compound, symmetry, theory, electrons' deformation potential [eV]
MgBa3Te2S3, No. 4, "strained cells' levels (r2SCAN, without spin-orbit coupling)", 2.3